Calculated properties

compound & space group & theory & remark & Sn$_3$GeSi$_2$N$_8$–Hf$_3$GeSi$_2$N$_8$ mixing energy (Pm endmembers as reference) [meV/atom] \\
\hline
Hf$_2$SnGeSi$_2$N$_8$ & Pm & PBEsol & doubtful: the cell and its end members may not have kept one structure & 2.584 \\